| crystal | space group | method | result |
|---|---|---|---|
| orthorhombic Hf<sub>6</sub>NbRh<sub>5</sub> | Immm, orthorhombic | r2SCAN meta-GGA | density of states at the Fermi energy 0.64 per eV per atom |
| β-lithium nitridoborate | - | r2SCAN meta-GGA | bulk modulus B 66 GPa |
| orthorhombic SnSb<sub>3</sub> | Pmm2, orthorhombic | r2SCAN+rVV10 | imaginary part of the dielectric constant due to interband transitions at 0.5 eV 71; imaginary part of the dielectric constant due to interband transitions at 0.75 eV 50; imaginary part of the dielectric constant due to interband transitions at 1 eV 48; imaginary part of the dielectric constant due to interband transitions at 1.25 eV 72; imaginary part of the dielectric constant due to interband transitions at 1.5 eV 52; imaginary part of the dielectric constant due to interband transitions at 2 eV 30 |
| Ag3Cr2TiSe6 | C2/m | r2SCAN meta-GGA | average atomic basin volume of silver from Bader analysis 26.8 Å^3; average atomic basin volume of chromium from Bader analysis 10.5 Å^3; average atomic basin volume of titanium from Bader analysis 10.5 Å^3; average atomic basin volume of selenium from Bader analysis 27.2 Å^3 |
| tetragonal VRu<sub>3</sub>Si<sub>2</sub> | P4/mmm, tetragonal | r2SCAN meta-GGA | V<sub>zz</sub> at the V nucleus 2.61 ×10²¹ V/m²; vanadium electric field gradient (EFG) asymmetry parameter 0.00; unsigned quadrupole coupling constant (QCC) of V 3.28 MHz; highest V NQR frequency 0.702 MHz; V<sub>zz</sub> at the Si nucleus -0.92 ×10²¹ V/m²; silicon electric field gradient (EFG) asymmetry parameter 0.00 |
| orthorhombic MnZr<sub>2</sub>N<sub>3</sub> | Immm, orthorhombic | HSE06 hybrid DFT | calculated energy gap 0.0 eV |
| Rb2NaNpBr6 | P21/c | r2SCAN+U | Rb 4p electron count per atom (filled states) 6.0; VBM-referenced center of mass of the occupied Rb 4p partial DOS -10.41 eV; Np 6d electron count per atom (filled states) 1.7; Np 5f electron count per atom (filled states) 4.2; VBM-referenced center of mass of the occupied Np 5f partial DOS -0.32 eV; Br 4p electron count per atom (filled states) 5.5 |
| monoclinic K<sub>3</sub>PuP<sub>2</sub>S<sub>8</sub> | P2<sub>1</sub>/c, monoclinic | r2SCAN+rVV10 | largest magnetic moment from the spin density integrated over an atomic sphere 4.79 μ_B; avg. spin splitting (VBM − 1 eV to VBM) 0.000 eV; average spin splitting in the lowest 1 eV of unoccupied states 0.00 eV; energy by which the best altermagnetic configuration is favored over the best non-altermagnetic one 0.0 meV per magnetic atom |
| TlTe2S4 | C2 | r2SCAN+rVV10 | average atomic basin volume of thallium from Bader analysis 30.5 Å^3; average atomic basin volume of tellurium from Bader analysis 25.4 Å^3; average atomic basin volume of sulfur from Bader analysis 30.0 Å^3 |
| orthorhombic RbTeF<sub>5</sub> | Pnma, orthorhombic | r2SCAN shifted to the HSE06 gap | refractive index extrapolated to infinite wavelength 1.53; optical permittivity ε<sub>opt</sub> 2.35; index of refraction at 589 nm 1.55; long-wavelength birefringence 0.083; birefringence value (Δn) at λ = 589 nm 0.088; Abbe number V<sub>d</sub> 51 |
| orthorhombic Mg<sub>2</sub>PtZn | Pmmn, orthorhombic | r2SCAN meta-GGA | product of resistivity and electron mean free path along the least favourable axis 10.9 ×10⁻¹⁶ Ω m² |
| orthorhombic Mg<sub>5</sub>Au<sub>6</sub>In | Immm, orthorhombic | r2SCAN meta-GGA | imaginary part of the dielectric constant due to interband transitions at 3 eV 3.4; imaginary part of the dielectric constant due to interband transitions at 5 eV 3.0 |
| tetragonal Sr<sub>2</sub>RhPdH<sub>6</sub> | I4/mmm, tetragonal | r2SCAN meta-GGA | ε<sub>1</sub> at 633 nm -7.7; imaginary permittivity ε″ at 633 nm 5.8 |
| rhombohedral Mg<sub>3</sub>RuO<sub>6</sub> | R-3, rhombohedral | r2SCAN meta-GGA | enthalpy of formation -2.1 eV per atom |
| tetragonal RuPtGa<sub>2</sub> | P4/mmm, tetragonal | r2SCAN meta-GGA | ε<sub>1</sub> at 633 nm -0.19; imaginary permittivity ε″ at 633 nm 16 |
| Cu5Al2Te7 | C2 | r2SCAN+rVV10 | enthalpy of formation -0.2 eV per atom |